Computed values

LAK on r2SCAN geometries predicts that an In atom (with a share of the trapped electrons; neighbours O at 2.15, 2.20, 2.20 and 2.24 Å; nearest metal Zn at 2.83 Å; 1.75 Å from the defect) at an O vacancy (charge 0; the missing O was bonded to 1 In and 2 Zn; nearest metals Zn at 1.4 Å, In at 1.7 Å, Zn at 1.8 Å, In at 3.2 Å and Zn at 3.5 Å) in amorphous InGaZnO4 (cooled at 270 K/ps) (remark: such values missed their lab check, which had only other elements; a learned potential made the glass; the structure isn't a minimum in HSE06) has a ¹¹⁵In NQCC (C_Q) of 164 MHz and an asymmetry ηQ of the quadrupole coupling tensor of 0.57.